Simulation summary

- unsupported (100) nanosheet comprising 8 cationic layers of t-ZrO2 (P42/nmc), indexing cell 3.6 Å × 3.6 Å × 5.2 Å, NH3 uptake of 1 per 37 Å² per side: one-shot HSE06 on r2SCAN+rVV10 orbitals and geometries (remark: not checked against measurements; it may have no barrier to the lower form; sensitive to the arrangement of H; only metastable; the k-mesh can miss a band edge) ionization potential (IP) at the face with the higher vacuum level 6.75 eV, ionization potential (IP) at the face with the lower vacuum level 5.80 eV, EA (higher-vacuum-level surface) 2.20 eV, χ (surface with lower E_vac) 1.26 eV, computed VBM–CBM gap (counting any surface states) 4.55 eV
- CuAu-I ordered In0.5Ga0.5As, vacancy on the gallium sublattice (V_{Ga}), overall spin moment 0 μB when the defect charge is -1, 1 μB when it is -2: DD-r2SCAN (remark: the spin is unsure; may be a broken-symmetry spin state; such values missed their lab check) energy released on relaxing charge state -1 from the equilibrium geometry of charge state -2 to its own 0.10 eV, HR factor, q = -1, starting at the q = -2 geometry 11, effective phonon energy at charge -1, -1/-2 configuration coordinate 8 meV, energy released on relaxing charge state -2 from the equilibrium geometry of charge state -1 to its own 0.22 eV, HR factor, q = -2, starting at the q = -1 geometry 23, effective phonon energy at charge -2, -1/-2 configuration coordinate 9 meV
- Rh35Al65 in the amorphous state, structure obtained by quenching the liquid: r2SCAN on PBEsol geometries (remark: a learned potential made the glass) DOS(EF) 0.28 states/(eV atom)
- zinc-blende Ge0.5Si0.5, rhenium-on-germanium substitution (Re_{Ge}), under the most favourable growth conditions for the dopant, Δμ_Re = -1.16 eV and Δμ_Ge = 0 eV relative to the elemental phases: r2SCAN with HSE06 band edges (remark: not checked against measurements) formation energy at the VBM for charge state -1 3.95 eV, formation energy at the VBM for charge state -2 5.37 eV, formation energy at the VBM for charge state -3 6.97 eV, E_form (EF at midgap) 3.41 eV
- C14 Laves phase KAu2, DFT-r2SCAN optimised crystal structure: PBEsol resistivity–mean free path product for transport along a, constant-λ approximation 20.2 ×10⁻¹⁶ Ω m², product of bulk resistivity and electron mean free path for current along c, with constant mean free path 20.8 ×10⁻¹⁶ Ω m², ρ0λ from the directionally averaged conductivity in the constant-mean-free-path approximation 20.4 ×10⁻¹⁶ Ω m²
- Hf in place of one Ir atom 2.2 Å below the stepped Ir(211) surface: rev-vdW-DF2 Hf height above the topmost atoms of the clean surface -2.17 Å, shift of Hf from its lattice site 0.08 Å, Hf–Ir nearest-neighbour distance 2.63 Å, atoms-in-molecules (AIM) charge of hafnium 1.65 e, largest shift in a host atom's position 0.07 Å
- the gas-phase dissociative ionization e⁻ + HfOCl2 → HfCl2⁺ + O + 2 e⁻: B2GP-PLYP-D3(BJ)//ωB97X-D3(BJ) (remark: not checked against measurements) thermochemical threshold at 0 K 14.82 eV
- a free-standing (100) film of 6 cation layers cut from rutile (P42/mnm) TiO2, 2×2 cell, with 1 H2O taken up on each face per 54 Å² cell: LDA on r2SCAN+rVV10 geometries (remark: not checked against measurements; sensitive to the arrangement of H) unsigned vacuum potential jump ΔV_vac between opposite faces 0.01 eV
- InGaZnO4 (amorphous), O atom (bonded to 1 In, 1 Ga and 1 Zn at 1.83 to 2.25 Å), defect-free quenched configuration #5: r2SCAN (remark: such values missed their lab check; a learned potential made the glass) ¹⁷O QCC (C_Q) 5.83 MHz, asymmetry parameter of the nuclear quadrupole interaction 0.25
- reaction BC* → B* + C* on Si-terminated tetragonal MoSi2(112): rev-vdW-DF2 (remark: the saddle has no imaginary mode on a rigid slab; the surface itself rearranges) d(B–C) at the transition state for the bond being cleaved 2.06 Å, net adsorbate charge at the transition state from Bader analysis -3.36 e, ZPE correction to the forward barrier -0.05 eV
- gas-phase reaction TaCl4(NMe2) → TaHCl4 + MeN=CH2: PBE0-D3(BJ) imaginary frequency of the transition state (absolute value) 356 cm⁻¹, r‡(C···H), breaking 1.928 Å, r‡(Ta···N), breaking 2.269 Å, d(Ta-H) of the forming bond in the transition state 1.810 Å
- reaction CH3* → CH2* + H* on Al-terminated RuAl(100) precovered with 7.4 CH3 per nm², supercell area of 1.07 nm²: r2SCAN+rVV10//rev-vdW-DF2 (remark: not checked against measurements; the layer rearranges into a higher form than its reference, and a lower one may exist) reaction energy relative to isolated adsorbed species, without coadsorbate interactions 0.24 eV
- polar orthorhombic ZrO2 (Pca2₁) with N on 6.25% of anion sites, charge-compensated by vacancies on 3.12% of O sites, 0 GPa, relaxed Zr32O58N4 supercell, single domain, 1-axis on the long axis, 3-axis on the polarization vector as defined from cubic fluorite: r2SCAN (remark: not checked against measurements; the polar phase is strongly distorted; a more distorted form of the stress-free polar phase is lower) piezoelectric charge coefficient (d33) 0.4 pm/V, piezoelectric charge coefficient (d31) -1.4 pm/V, piezoelectric charge coefficient (d32) -1.9 pm/V, piezoelectric charge coefficient (d15) 0.8 pm/V, piezoelectric charge coefficient (d24) 14.3 pm/V, thin-film piezoelectric coefficient d33,f along c, substrate-clamped -0.58 pm/V
- ferroelectric LiNbO3, indium-on-niobium substitution (In_{Nb}): r2SCAN QTAIM charge of the In atom with the defect in the +4 charge state 2.00 e, QTAIM charge of the In atom with the defect in the +3 charge state 1.98 e, QTAIM charge of the In atom with the defect in the +2 charge state 2.01 e, QTAIM charge of the In atom with the defect in the -2 charge state 2.02 e
- amorphous In-Ga-Zn oxide (In:Ga:Zn = 2:1:3), Ga atom (neighbours O at 1.81, 1.84 and 1.86 Å; nearest metal Zn at 2.86 Å; 3.67 Å from the defect) with the most spin in its sphere at an O vacancy holding one H (charge 0; as H on metal; the missing O was bonded to 1 In and 3 Zn; nearest metals Zn at 1.9 Å, Zn at 2.2 Å, In at 2.2 Å, Zn at 2.4 Å and Zn at 3.2 Å): r2SCAN (remark: a learned potential made the glass; it may ionize in a larger cell; this form is never the stable one in HSE06) l = 0 component of the spin population in the atom's PAW augmentation sphere 0.079 electrons, p contribution to the atom's net spin in its projector augmented-wave (PAW) sphere 0.088 electrons, d component of the site-projected spin magnetisation (PAW sphere) 0.015 electrons
- amorphous oxide of In and Ga in the atomic ratio 3:1, O atom (bonded to 4 In; 3.43 Å from the defect) at an O vacancy (charge +2; the missing O was bonded to 2 In and 1 Ga; nearest metals In at 2.5 Å, In at 2.6 Å, Ga at 2.9 Å, Ga at 3.1 Å and In at 3.5 Å): HSE06 on r2SCAN geometries (remark: such values missed their lab check; a learned potential made the glass) ¹⁷O QCC (C_Q) -4.03 MHz